First-principles data

We ran HSE06 on MoWO4Cl4 (Pm, monoclinic) (remark: doubtful: it includes the strain energy of another functional's geometry) and found that its alloy formation enthalpy from the Pmc21 parent compounds WO2Cl2 and MoO2Cl2 is 2.903 meV/atom.